Be3Ag2O4 [No. 166] | r2SCAN | enthalpy of formation -1.83 eV per atom
Ti9S10 [No. 194] | r²SCAN+rVV10 | enthalpy of formation -1.65 eV per atom
Ni27Bi15S16 [Pm] | r2SCAN | enthalpy of formation -0.27 eV per atom
RhNi2Y3Sb3 [No. 44] | r2SCAN | enthalpy of formation -1.01 eV per atom
Sn3Ca2Ba [No. 63] | r2SCAN | enthalpy of formation -0.76 eV per atom
thortveitite-type calcium pyroarsenate | r2SCAN | enthalpy of formation -2.27 eV per atom
OsIr2 [P3112] | r²SCAN+rVV10 | enthalpy of formation 0.01 eV per atom
Al23GdSi6O48 [No. 6] | r2SCAN | enthalpy of formation -3.17 eV per atom